First-principles data

formula  space group  case  functional  remark  result
alpha-quartz SiO2  -  Ge_Si–B_Si complex, charge +1, spin 1, about C1 symmetry, nucleus: O with 2 Si at 1.59 to 1.63 Å, 2.6 Å from the atom with the most spin  r2SCAN on HSE06 geometries  HSE06, which gave the structure, may spread the hole too far; in a test radical the isotropic part was over 25% off the all-electron value  isotropic ¹⁷O hyperfine coupling a -3.95 MHz; axial ¹⁷O hyperfine coupling b (A∥ = a + 2b) -5.91 MHz
one N atom replacing one O atom in amorphous Ga-Zn oxide (Ga:Zn atomic ratio 1:1)  -  O site, originally CN = 3 with r(O–Ga) = 1.84, 1.89 Å and r(O–Zn) = 1.91 Å  HSE06  a learned potential made the glass; not checked against measurements, and a related check on crystals missed; a single hole may be bound too weakly; one site in one model  transition level below conduction band (+1/0) 1.53 eV; transition level below conduction band (0/-1) 1.13 eV; transition level above valence band (+1/0) 1.63 eV; transition level above valence band (0/-1) 2.04 eV
diamond cubic Si  No. 227  Va_Si–Bi_Si complex, lowest-energy state along the hop path  PBEsol  the same calculation in r2SCAN missed its lab check  lowest principal value of the elastic dipole (positive if it expands the crystal) (charge -1, Fermi level at the valence band top) -3.5 eV; middle principal value of the elastic dipole (positive if it expands the crystal) (charge -1, Fermi level at the valence band top) -2.9 eV; highest principal value of the elastic dipole (positive if it expands the crystal) (charge -1, Fermi level at the valence band top) -2.9 eV
monoclinic polymorph of HfO2 (space group P21/c)  -  in-plane lattice fixed to the polar phase's (001) plane at +3% biaxial strain, most stable orientation of this phase  r2SCAN+rVV10  -  mean Bader charge of Hf 2.72 e; mean Bader charge of O -1.36 e